DFT results

DFT (PBEsol) predicts that a Ni_Pd center in intermetallic Ca3Pd4Al4 (I-42m) (site fraction 1/12) has an electronic density of states near the Fermi level (within about 0.4 eV) of 0.485 states/eV per atom.
HISS gives a neutral Sn-on-W antisite in W2Sn2S7Se (Cm) (36-atom cell) an electronic density of states near the Fermi level (within about 0.4 eV) of 0.183 states/eV per atom.
DFT (PBEsol) gives a Ni_Fe center in zirconium iron antimonide (Zr5FeSb3) (P63/mcm) (site fraction 1/4) an electronic density of states near the Fermi level (within about 0.4 eV) of 0.717 states/eV per atom, a near-E_F spin polarization of -1.70 %, a total magnetization of the cell of 1.37 μB and a maximum spin magnetic moment on a single atom of 0.669 μB.
optPBE-vdW predicts that a Ti_Al center (site 1 of 2) in D022 Al3Ta (dopant: Ti, 3.7%) has an electronic density of states near the Fermi level (within about 0.4 eV) of 0.261 states/eV per atom.
OFR2 predicts that Ga5GeIn2P2Sb6 (P1) (far configuration) has an electronic density of states near the Fermi level (within about 0.4 eV) of 0.151 states/eV per atom.
AM05 predicts that a neutral Pt-on-Al antisite in Pt6PdAl (P4/mmm) (32-atom cell) has an electronic density of states near the Fermi level (within about 0.4 eV) of 1.067 states/eV per atom.
HSE12s gives gallium germanide (Ga8Ge) (C2/m) an electronic density of states near the Fermi level (within about 0.4 eV) of 0.359 states/eV per atom.
r2SCAN meta-GGA gives a neutral Ti-on-Al antisite (next to 8 Mn and 6 Ti) in Ti2Mn4Al3 (P-3m1) (36-atom cell) (remark: doubtful) an electronic density of states near the Fermi level (within about 0.4 eV) of 0.487 states/eV per atom, a near-E_F spin polarization of -52.24 %, a total magnetization of the cell of 14.93 μB and a maximum spin magnetic moment on a single atom of 2.796 μB.
r2SCAN meta-GGA gives a Cl_N center (site 1 of 2) in titanium gold nitride (Ti4AuN3) (P63/mmc) (dopant: Cl, 4.17%) an electronic density of states near the Fermi level (within about 0.4 eV) of 0.455 states/eV per atom.
mBEEF predicts that a neutral Ge_i center in ordered BaPt3Sn0.5Ge0.5 (C2/m) (periodic cell with 30 atoms) has an electronic density of states near the Fermi level (within about 0.4 eV) of 0.387 states/eV per atom.
BEEF-vdW predicts that a Cl_B center (9-fold site) in tantalum boride (Ta3B4) (Immm) (site fraction 1/20) has an electronic density of states near the Fermi level (within about 0.4 eV) of 0.287 states/eV per atom.
optB88-vdW predicts that ScPd5Te (P4/mmm) has an electronic density of states near the Fermi level (within about 0.4 eV) of 0.385 states/eV per atom.